Simulation summary

quartz (SiO2) (P3221, no. 154), complex of magnesium substituting for silicon and the potassium interstitial, net charge -1 e
functional: r2SCAN
remark: such values missed their lab check
initial-state O 1s core-level shift (CLS, binding-energy scale) from pristine bulk for one atom in the shell 3.8 Å from the defect center, higher in value of the shell's 2 site classes: -0.17 eV
Si 2p binding energy shift relative to defect-free bulk in the initial-state approximation (single atom 3.9 Å from the defect centre): -0.36 eV
O 1s binding energy shift relative to defect-free bulk in the initial-state approximation (single atom 3.9 Å from the defect centre): -0.14 eV
Si 2p binding energy shift relative to defect-free bulk in the initial-state approximation (single atom 4.0 Å from the defect centre): -1.87 eV
Si 2p binding energy shift relative to defect-free bulk in the initial-state approximation (single atom 4.4 Å from the defect centre): -0.14 eV